Task: estimate the HSE06 result for Al-site Y in aluminium nitride (charge +1, spin 1/2, about Cs symmetry, nucleus: Al with 4 N at 1.86 to 1.90 Å, 5.27 Å from the atom with the most spin, mean of 2 alike).
Answer: aluminum-27 nuclear quadrupole coupling eQV_zz/h 2.39 MHz, asymmetry parameter of the electric-field-gradient (EFG) tensor 0.72 and net spin within the atom's Voronoi cell 0.000 electrons

Task: estimate the r2SCAN on HSE06 geometries result for C on O's site next to Ga on Al's site in α-Al2O3 (R-3c) (charge 0, spin 1, about C1 symmetry, nucleus: Al with 5 O at 1.82 to 2.05 Å and 1 C at 2.13 Å, 2.13 Å from the atom with the most spin).
Answer: aluminum-27 nuclear quadrupole coupling eQV_zz/h 3.25 MHz and net spin within the atom's Voronoi cell 0.062 electrons